Simulation summary

1. IrNiCu2 [Cm]: DFT (PBEsol) DOS within ~0.2 eV of EF 1.083 states/eV per atom, average band velocity magnitude at EF 2.364 10⁵ m/s
2. CrMnO4 [Cmmm], +2.4% uniaxial strain along [001], other dimensions held: DFT (PBE) total magnetic moment per atom 0.16 μB/atom [experiment: unstrained Mn0.5Cr0.5O2 (alloy, orthorhombically distorted rutile, CaCl2 type, Pnnm): saturation moment per atom = 0.107 μB]
3. ScGaO3 [P6_3/mmc, #194], +2.4% biaxial strain in the (11-20) plane, other dimensions held: DFT (r2SCAN) calculated lowest direct band-gap energy E_dir 3.293 eV
4. lanthanum scandium oxide [R-3c, #167]: DFT (PBE) average electron effective mass 1.16 m_0